DFT results

Formula, Space group, System, Theory, Remark, Result
a free-standing (100) film of 6 cation layers cut from θ (C2/m) Al2O3, -, "indexed on a 11.8 × 2.9 × 5.6 Å cell, 2×1 cell, with 1 H2O taken up on each face per 33 Å² cell", r²SCAN+rVV10, not checked against measurements, "effective CN in cation plane 1, numbered from the surface inward and averaged over both faces 4.7; effective CN in cation plane 2, numbered from the surface inward and averaged over both faces 4.9; effective CN in cation plane 3, numbered from the surface inward and averaged over both faces 4.9"
"electron-induced breakup of a free CF3CH2 molecule into structurally rearranged CF3CH⁺, a neutral hydrogen atom and 2 outgoing electrons", -, "parent molecule: 2,2,2-trifluoroethyl radical", r²SCAN-D4//ωB97X-D3(BJ), not checked against measurements, thermochemical threshold at 0 K 12.31 eV
gas-phase silylation Rh(CH2CHCHCH2)Cp + SiH4 → Rh(CH2CHCHCH2)(SiH3) + CpH, -, -, ωB97X-D3(BJ), -, "ΔrS(298 K, 1 bar) 51.0 J/(mol K); ΔZPVE from reactants to products -1.9 kJ mol⁻¹"
amorphous HfAl2O5, -, "reaction Hf-O + HF → Hf-F + H-O of one molecule with one Hf-O bond, at one 2.12 Å bond picked for a low transition state, with the attacked Hf bonded to 6 O, and the leaving O to 2 Al and 1 Hf at angles of 100° and 106° to the bond, in the product", r²SCAN+rVV10, a learned potential made the glass; the molecule falls apart with no barrier; the attacked bond doesn't fully break, q_Bader(attacked Hf) 2.65 e; AIM charge on the departing oxygen atom -1.50 e; Bader charge q of the F from the incoming molecule -0.78 e; Bader charge of the transferred hydrogen 0.66 e
isolated neutral Hf–Re atom pair, -, lowest-lying electronic state obtained, scalar-relativistic r²SCAN, -, energy of the second-lowest electron configuration found relative to the lowest at r = 0.45 Å 0.40 eV; energy of the second-lowest electron configuration found relative to the lowest at r = 0.5 Å 0.66 eV; energy of the second-lowest electron configuration found relative to the lowest at r = 0.6 Å 0.17 eV; energy of the second-lowest electron configuration found relative to the lowest at r = 0.7 Å 0.32 eV; energy of the second-lowest electron configuration found relative to the lowest at r = 0.8 Å 0.76 eV; energy of the second-lowest electron configuration found relative to the lowest at r = 1.8 Å 0.01 eV
transition state of the gas-phase abstraction Co(tmeda)Cl2 + H → Co(CH3N(CH3)CH2CHN(CH3)CH3)Cl2 + H2, -, triplet path; tmeda: tetramethylethylenediamine, ωB97X-D3(BJ), spin-contaminated, length of the breaking C–H bond 1.42 angstrom; Mayer bond order of the breaking C–H bond 0.43; forming-bond distance r(H–H) 0.99 angstrom; Mayer bond-order index for the developing H-H bond 0.46
the gas-phase reaction W(CO)3 → W(CO)2 + CO, -, -, a collision-limit estimate on r²SCAN-D4//PBE0-D3(BJ), not checked against measurements, log10 of an upper bound on the high-pressure rate constant in s⁻¹ at 200 °C -13.2; log10 of an upper bound on the high-pressure rate constant in s⁻¹ at 300 °C -7.7; log10 of an upper bound on the high-pressure rate constant in s⁻¹ at 400 °C -3.7
low-density amorphous InGaZnO4 (5.24 g/cm³), -, "In atom (neighbours O at 2.06, 2.11, 2.11, 2.17 and 2.36 Å; nearest metal Zn at 3.01 Å), quenched structure 3, no defects", r²SCAN ΔSCF, not checked against measurements; a learned potential made the glass, In 3d BE shift vs. mean In BE of the defect-free film -0.19 eV
rutile O2Sn, -, "substitutional Hg impurity at the Sn site (HgSn), charge -2, atom: O with 2 Sn at 1.97 to 1.98 Å and 1 Hg at 2.29 Å, 2.3 Å from the defect", HSE06 ΔSCF on r²SCAN geometries, such values missed their lab check, "EB(O 1s) − EB(O 1s, perfect crystal) -1.66 eV"
"Si(100)-p(2×2) (clean, buckled dimers)", -, "C atom (bonded to H, 2 C and Zr; one of 5 alike) of intact adsorbed ZrCp(NMe2)3, adsorption density 0.85 nm⁻²", HSE06 ΔSCF on r²SCAN+rVV10 geometries, "not checked against measurements; partly dissociated, with a bond stretched by over 18%; less sure, as electrons probably drifted into a level that the hole pulls down", "core-level C 1s binding-energy shift (relative to C bonded to H, 2 C and Zr in gaseous ZrCp(NMe2)3) 0.48 eV"
gas-phase dissociative ionization e⁻ + IrCp(cod) → IrCp + cod⁺ + 2 e⁻, -, "cod: 1,5-cyclooctadiene", ωB97M-V//ωB97X-D3(BJ), not checked against measurements, thermochemical threshold at 0 K 13.68 eV
CFCO on the (211) surface of rhodium, -, -, rev-vdW-DF2, -, net atoms-in-molecules (AIM) charge of the adsorbate -0.66 e; ΔΦ_ads at an area of 1.07 nm² per adsorbate 0.34 eV; upper end of the adsorbate's harmonic vibrational spectrum 1304 cm⁻¹
4H-CSi, No. 186, "complex of a substitutional O impurity at the C site and a substitutional As impurity at the Si site (OC–AsSi), lowest-energy configuration for each charge state", HSE06 hybrid DFT, not checked against measurements, "CTL (+2/+1) referenced to the valence band edge, cell volume changed hydrostatically by -1.5% 0.598 eV; CTL (+2/+1) referenced to the valence band edge, cell volume changed hydrostatically by +1.5% 0.571 eV; Fermi level above EV at which the stable charge state changes between +2 and +1, with -2% biaxial strain in the (001) plane 0.532 eV; Fermi level above EV at which the stable charge state changes between +2 and +1, with +2% biaxial strain in the (001) plane 0.444 eV; thermodynamic transition level (+2/+1) relative to the valence band maximum, uniaxial stress along [100] giving -1% strain, energetically preferred orientation 0.501 eV; thermodynamic transition level (+2/+1) relative to the valence band maximum, uniaxial stress along [100] giving +1% strain, energetically preferred orientation 0.526 eV"
[CrO2F2(H2O)] in water, -, "trigonal bipyramid, spin singlet", B3LYP-D4/C-PCM with 12 explicit outer waters, -, average bond distance r(Cr–F) 1.764 angstrom; ⟨r(Cr–O_oxo)⟩ 1.555 angstrom; average chromium–water bond length 2.240 angstrom; total number of HBs donated to the outer solvating waters 1; number of hydrogen bonds accepted from outer-sphere water molecules 1
amorphous indium zinc oxide with an atomic In:Zn ratio of 1:1, -, "O atom (bonded to 3 In and 1 Zn at 2.00 to 2.25 Å), quenched structure 2, no defects", r2SCAN meta-GGA, such values missed their lab check; a learned potential made the glass, ¹⁷O NMR quadrupolar coupling parameter C_Q 2.38 MHz; EFG tensor asymmetry 0.57
"In-Ga-Zn oxide (amorphous, 1:3:2 metal atomic ratio)", -, "Zn atom (neighbours O at 2.01, 2.02, 2.06 and 2.23 Å; H at 1.78 Å; nearest metal In at 2.97 Å; 1.78 Å from the defect) at interstitial H (charge -1; as H on metal; nearest metals Zn at 1.8 Å, In at 1.9 Å, Ga at 2.7 Å, In at 3.2 Å and Ga at 3.2 Å)", HSE06 on r²SCAN geometries, such values missed their lab check; a learned potential made the glass; usually not the lowest form at this charge, ⁶⁷Zn quadrupole coupling C_Q (eQV_zz/h) 19.8 MHz; EFG tensor asymmetry 0.51
one Zn atom filling a monovacancy 2.3 Å beneath the Pd(111) surface, -, -, RPBE on rescaled rev-vdW-DF2 geometries, the same calculation in rev-vdW-DF2 missed its lab check on pure metals, "Zn-for-Pd substitution energy vs. solid zinc and palladium -1.56 eV; solute segregation energy (zero at the corresponding site 4.5 Å deep, negative where this site is more stable) -0.09 eV"
"In-Ga-Zn oxide (amorphous, 1:4:1 metal atomic ratio)", -, "O atom (bonded to 3 Ga; 3.59 Å from the defect) at interstitial H (charge -1; as H on metal; nearest metals Ga at 1.6 Å, Ga at 2.2 Å, Ga at 3.2 Å, Ga at 3.3 Å and In at 3.4 Å)", LAK on r²SCAN geometries, such values missed their lab check; a learned potential made the glass; usually not the lowest form at this charge; includes a lasting rearrangement of the glass, ¹⁷O NMR quadrupolar coupling parameter C_Q 4.08 MHz
gaseous Mg(NEt2)(OH)⁺, -, "doublet, cation of: (diethylamido)(hydroxo)magnesium", ωB97X-D3(BJ), -, ZPE 4.082 eV
amorphous indium zinc oxide with an atomic In:Zn ratio of 2:1, -, "O atom (bonded to 3 In and 1 Zn; 3.99 Å from the defect) at interstitial H (charge -1; as H on metal; nearest metals In at 1.8 Å, In at 1.9 Å, Zn at 2.9 Å, In at 3.0 Å and Zn at 3.4 Å)", r2SCAN meta-GGA, "such values missed their lab check; a learned potential made the glass; usually not the lowest form at this charge; the sign means little, as η is near 1", ¹⁷O NMR quadrupolar coupling parameter C_Q -2.66 MHz; EFG tensor asymmetry 0.93
"In-Ga-Zn oxide (amorphous, 2:2:1 metal atomic ratio)", -, "O atom (bonded to 2 In, 1 Ga and 1 Zn; to 1 In, 1 Ga and 1 Zn without the defect; 3.49 Å from the defect) at interstitial H (charge +1; as a hydroxyl; nearest metals Zn at 2.5 Å, Zn at 2.7 Å, Ga at 2.8 Å, In at 2.8 Å and In at 2.9 Å)", r2SCAN meta-GGA, "not checked against measurements; a learned potential made the glass; without the cell's charged background, about 0.2 eV higher per unit of positive charge; with the core hole its sign may differ", initial-state O 1s core-level shift (CLS) from the mean O binding energy in the defect-free film 0.37 eV; change in the atom's initial-state O 1s binding energy on introducing the defect 0.31 eV
H loss from CH3C(CH2)N* to give CH3C(CH)N* and H* on the Si-terminated (10-11) facet of hexagonal-phase MoSi2, -, -, rev-vdW-DF2, not checked against measurements, reaction energy with each species adsorbed separately -0.26 eV
Zr–O bond cleavage by H3PO4 in the zirconium silicate cluster model Zr(OH)3-OSi(OH)3 in aqueous solution, -, "3 additional explicit H₂O, etchant at 1 mol L⁻¹, path starting with binding of the new group at the metal center", LC-ωPBE-D3(BJ)/SMD//B3LYP-D4, "this method missed its lab check; the change with temperature is unreliable; the metal has fewer neighbors than in many solids, so may react far more easily than its film; the metal may hold too few waters; ωB97M-V's barriers on metals are below measured ones; forms with a further bridge, which can be much lower, were left out", log10 of the Eyring rate constant per bond (s⁻¹) at 80 °C and 1 M etchant 5.0; log10 of the Eyring rate constant per bond (s⁻¹) at 160 °C and 1 M etchant 6.4
"pair of bare Ru(0001) and, as its reference, amorphous InGaZnO4 with 6.9 OH/nm²", -, "initial uptake of tricarbonyl(trimethylenemethane)ruthenium after the inhibitor (dimethylamino)trimethylsilane (100 Pa; a full layer wherever it stays), precursor partial pressure 10 Pa", transition-state theory on rev-vdW-DF2//r²SCAN+rVV10 (no better than guessing on published processes), "this method missed its lab check on sticking probabilities; first steps on ideal surfaces, not a film's selectivity; one patch of a glass that a learned potential made; the slab has a lower form; this approach missed its lab check on selectivity; uptake on InGaZnO4 is rough; uptake on Ru(0001) is rough", log10 of the uptake selectivity for Ru(0001) over InGaZnO4 (ratio of rates) at 150 °C 22.0; log10 of the uptake selectivity for Ru(0001) over InGaZnO4 (ratio of rates) at 250 °C 17.6; log10 of the uptake selectivity for Ru(0001) over InGaZnO4 (ratio of rates) at 350 °C 14.7
Si dangling bond (three C back bonds) near the interface of SiO2 with the polar faces of 4H-SiC, -, "0.8 Å into the 4H-SiC from interface 1, the Si face, (0001), of 4H-SiC against SiO2, total charge 0, reaction: Si-H → bare Si + H in a nearby bond", HSE06 + transition-state theory with a kT/h prefactor, one path at one site in one model; the bonds that change differ from those named; an end point may not be fully relaxed; the reactants have a lower arrangement; a lower spin state wasn't relaxed; this method missed its lab check, log10 of the ZPE-corrected forward rate constant in s⁻¹ at 125 °C -37.7; log10 of the ZPE-corrected forward rate constant in s⁻¹ at 400 °C -16.8
gas-phase reaction Hf(CH3O)3Cp + SiF(OH)(OSiH3)2 → Hf(OSiF(OSiH3)2)(CH3O)2Cp + CH3OH, -, second reactant: a molecular model of a silanol beside a fluoride; surface modeled: silica, transition-state theory with Eckart tunneling on ωB97M-V//ωB97X-D3(BJ), "not checked against measurements; overstated, as the saddle lies below the reactants", log₁₀[k∞(100 °C)/(cm³ molec⁻¹ s⁻¹)] -12.3; log₁₀[k∞(200 °C)/(cm³ molec⁻¹ s⁻¹)] -13.6; log₁₀[k∞(300 °C)/(cm³ molec⁻¹ s⁻¹)] -14.5; log₁₀[k∞(400 °C)/(cm³ molec⁻¹ s⁻¹)] -15.0
incoming O atom adsorbed on Mo(110) with 7.1 F per nm² already on the surface, -, simulation cell of 1.12 nm² in the surface plane, RPBE//rev-vdW-DF2, the same calculation in rev-vdW-DF2 missed its lab check on clean surfaces, formation energy with H2O(g) and H2(g) as reference states -0.91 eV; change in adsorption energy relative to the clean surface (positive = weaker binding) 0.49 eV
gas-phase reaction SiH3(nPr) → SiH3 + nPr, -, -, a collision-limit estimate on CCSD(T)//PBE0-D3(BJ), not checked against measurements, log10 of an upper bound on the high-pressure rate constant in s⁻¹ at 200 °C -19.8; log10 of an upper bound on the high-pressure rate constant in s⁻¹ at 300 °C -13.0; log10 of an upper bound on the high-pressure rate constant in s⁻¹ at 400 °C -8.3
amorphous SiO2 with 4.1 Si-CH3 per nm², -, "F atom (bonded to Si of the surface) of reacted atomic F (bonded to the surface, from which CH3 came loose), coverage 0.69 per nm²", r²SCAN ΔSCF on r²SCAN+rVV10 geometries, "its lab check passed, but had no case like this; one small patch, and a learned potential made the glass; other products may be lower", F 1s XPS binding energy referred to the vacuum level of the surface before adsorption and calibrated to a single measured peak 691.91 eV
"monoclinic ZrO2 of space group P21/c doped with La (3.12% of cation sites) and Al (3.12% of cation sites), compensated by vacancies on 1.56% of O sites", -, "unstressed, disorder represented by a single Zr30LaAlO63 quasirandom cell", r²SCAN+rVV10, -, O effective coordination number 3.4; mean bond length at O sites 2.135 angstrom
"one Bi atom on free-standing monolayer 1H-MoS2 with two S vacancies, one in each face and as close as they can be", -, -, r²SCAN+rVV10, not checked against measurements, through-plane migration barrier across the sheet from the landing site 4.42 eV
O vacancy in the vicinity of the a-Al2O3/a-ZrO2 interface, -, "site in the amorphous ZrO2 film, 0.6 Å off interface 2, bonds to 1 aluminum and 3 zirconium", TASK, one site in one model; a nearby site is lower; a lower state of another sort isn't counted; a lower structure may be missing; the same calculation in HSE06 missed its lab check, U_eff (q = +1) 0.16 eV